When tetragonal CoRh4V4 (space group I4/mmm, #139) is calculated with PBEsol, the bulk modulus is 256 GPa.